wolframite-type GaTaO4 (P2/c) | PBEsol | electron effective mass 0.90 m_0
ZrGeO4 (I41/amd) | r2SCAN | electron effective mass 0.66 m_0